DFT results

r2SCAN gives the (10-11) surface of W₇Ni₆ (R-3m, no. 166) (4.1 Å film) an electron work function of 4.66 eV.
HSE12 predicts that the (110) surface of Ca2LaCu4Ga2 (C2/m) (7.8 Å film) has an electron work function of 3.17 eV.